DFT results

GW (G0W0@PBE) gives B3 AlP a calculated energy band gap of 2.28 eV. In experiments on it, the band gap is 2.49 eV (zincblende, 0 K, indirect). r²SCANh predicts that MgGeSb2 [Pna21] (+1% biaxial strain in the (001) plane) (remark: doubtful: the step to a band edge, which was taken from another method's bands, may not hold here) has a calculated energy band gap of 1.20 eV. HSE06@PBE predicts that rhombohedral NaLiTa₂O₆ [R3] has a calculated energy band gap of 5.17 eV. HSE06@PBE gives rhombohedral LaLuAl₂O₆ [R32] (+2.4% biaxial strain in the (0001) plane) (remark: doubtful: the result may have an error that comes from the set-up or the analysis) a calculated energy band gap of 6.74 eV. HSE06@PBE gives tetragonal Bi₂O₂Se [I4/mmm] (-4.5% uniaxial strain along [001]) a calculated energy band gap of 0.90 eV. HSE06@PBE gives trigonal Zn₂GeTe₃ [P3m1] a calculated energy band gap of 1.26 eV. PBEsol predicts that trigonal InGa₂N₃ [P3m1] (+4.5% shear strain between [11-20] and [0001]) has a calculated energy band gap of 0.28 eV. PBEsol predicts that orthorhombic BiGaPAs [Pmm2] (on the lattice of LuGaPAs) has a calculated energy band gap of 0.00 eV.